DFT results

1. AgSnBi (I4mm), (100) surface, 5.0 Å film: HISS (remark: doubtful) density of states within about 0.2 eV of the Fermi level 0.305 states/eV per atom
2. MoNb3CN2 (Immm, orthorhombic), (100) facet, d_slab = 10.9 Å: DFT (r2SCAN) density of states within about 0.2 eV of the Fermi level 0.398 states/eV per atom
3. Cu3Sc3SiGe2 (P-62m, hexagonal), (10-10) facet, d_slab = 11.1 Å: DFT (LDA) density of states within about 0.2 eV of the Fermi level 0.328 states/eV per atom
4. InAgLaMg (F-43m, cubic): OFR2 density of states within about 0.2 eV of the Fermi level 0.441 states/eV per atom, mean Fermi velocity 6.260 10⁵ m/s
5. NiCo2Si3 (P-3m1, trigonal), (11-20) facet, d_slab = 7.8 Å: OFR2 density of states within about 0.2 eV of the Fermi level 0.664 states/eV per atom
6. SnZr2 (I4/mcm, tetragonal), (101) facet, d_slab = 4.4 Å: v2-sregTM density of states within about 0.2 eV of the Fermi level 1.289 states/eV per atom
7. In3Y6O2 (I4/mmm, tetragonal), (101) facet, d_slab = 9.1 Å: r²SCAN+rVV10 density of states within about 0.2 eV of the Fermi level 0.692 states/eV per atom
8. CoCu4, (0001) film, about 10 Å thick ({111} on the underlying cubic axes): MS-B86bl density of states within about 0.2 eV of the Fermi level 0.418 states/eV per atom, spin polarisation near the Fermi level -23.97 %, largest spin moment on one atom 1.768 μB
9. AgPt4 (C2/m, monoclinic), (110) facet, d_slab = 7.8 Å: TM density of states within about 0.2 eV of the Fermi level 1.527 states/eV per atom
10. diiron boride (I4/mcm, tetragonal), (100) facet, d_slab = 5.0 Å: DFT-PBEsol density of states within about 0.2 eV of the Fermi level 0.975 states/eV per atom, spin polarisation near the Fermi level -38.25 %, largest spin moment on one atom 2.411 μB
11. Al3NiCa3Si2 (P-62m, hexagonal), (10-10) facet, d_slab = 17.7 Å: hybrid DFT (HSE06) density of states within about 0.2 eV of the Fermi level 0.439 states/eV per atom
12. Pt6MnMg5 (Immm, orthorhombic), (001) facet, d_slab = 18.7 Å: DFT-PBEsol density of states within about 0.2 eV of the Fermi level 0.344 states/eV per atom, spin polarisation near the Fermi level -6.36 %, largest spin moment on one atom 3.852 μB